Computed values

| Compound | Space group | Method | Remark | Result |
|---|---|---|---|---|
| C₈H₁₆N₆S₂ | C2/c | r²SCAN+rVV10 | - | electron m* (∥ a) 1.3 m_0; electron effective mass along b 2.0 m_0 |
| Cr2 O16 P5 | P2/c | r²SCAN+U shifted to the HSE06 gap | - | refractive index n for 589 nm light polarised at 29° to the c axis 1.31; refractive index along the b axis at 589 nm 1.59; RI at 589 nm (vibration direction 30° from a) 1.80 |
| C₆H₈CdN₁₀O₂ | Fdd2 | r²SCAN+rVV10 | - | distance to the convex hull 204 meV atom⁻¹; E_coh 4.60 eV per atom; D_calc 2.12 g cm⁻³ |
| AuGe3Te4 | Amm2 | r²SCAN+rVV10 | metallic, and in good metals electrons carry most of the heat | K/μ 2.58; speed of sound (longitudinal) 3.41 km/s; shear-wave speed cs 1.72 km/s; mean sound velocity vm 1.93 km/s; Debye temp. 196 K; κ_min 0.45 W/m-K |
| Na2PdP | Cmcm | r2SCAN meta-GGA | - | L* (CIELAB colour) 59; CIELAB a* 10; CIE b* 4; chroma (C*ab) 10 |
| Al3 Au2 Hf1 Ir1 Zr2 | Amm2 | r2SCAN meta-GGA | - | absorption cross section per particle volume (C_abs/V) for a small sphere immersed in water, 400 to 700 nm 14 μm²/μm³; absorption cross section per particle volume (C_abs/V) for a small sphere immersed in water, 700 to 1350 nm 5.2 μm²/μm³ |
| Hf3PN6 | Cmc21 | r2SCAN meta-GGA | - | worst-axis resistivity scaling figure of merit ρ0 × λ 923 ×10⁻¹⁶ Ω m² |
| Ag1 F6 O2 S1 Sb1 | P2₁/c | r²SCAN shifted to the HSE06 gap | - | RI at 589 nm (vibration direction 4° from a) 1.52; refractive index along the b axis at 589 nm 1.56; RI at 589 nm (close to the ab-plane normal) 1.64 |
| Ag3 Ga1 Zn3 | P1̄ | r2SCAN meta-GGA | - | unscreened plasma frequency 5.61 eV; vF,rms 9.75 ×10⁵ m/s; ρλ 16.2 ×10⁻¹⁶ Ω m²; plasma frequency along the direction where it is lowest 4.80 eV; ωp,max 6.21 eV; best-axis ρλ 14.1 ×10⁻¹⁶ Ω m² |
| Ge1 Se4 U1 | P2/m | r²SCAN+rVV10 | - | effective mass of holes in the c direction 0.61 m_0; hole effective mass along b 2.0 m_0; hole eff. mass (a direction) 9.7 m_0 |
| InTaS2 | P-6m2 | r2SCAN meta-GGA | - | mean ε2 over 800–2500 nm (interband only, no Drude term) 26 |
| Sc2TiCu | P4/mmm | r2SCAN meta-GGA | - | modulus of elasticity in shear 30.9 GPa; modulus of elasticity 81.6 GPa; Poisson's coefficient ν 0.32; D_calc 4.36 g cm⁻³; bulk modulus under hydrostatic loading 76.0 GPa; universal anisotropy index (5G_V/GR + KV/KR − 6) 1.8 |
| RbHg2MnCl8 | P-1 | r²SCAN+U+rVV10 shifted to the HSE06 gap | - | refractive index n for 589 nm light polarised at 15° to the c axis 1.94; index of refraction at 589 nm for light polarized almost perpendicular to the ac-plane 2.12; RI at 589 nm (vibration direction 24° from a) 2.19 |
| Cr1 F6 In2 Zn1 | I4/mmm | r²SCAN+U | - | mean Bader effective charge QB of Zn 1.52 e; mean Bader effective charge QB of In 0.94 e; mean Bader effective charge QB of Cr 1.59 e; mean Bader effective charge QB of F -0.83 e |
| Y5SiS4 | I4/m | r2SCAN meta-GGA | - | average atomic basin volume of yttrium from Bader analysis 15.4 Å^3; average atomic basin volume of silicon from Bader analysis 32.4 Å^3; average atomic basin volume of sulfur from Bader analysis 27.6 Å^3 |
| Cs2 Pt1 S4 V1 | Fddd | HSE06 hybrid DFT | - | calculated Eg^dir 1.00 eV |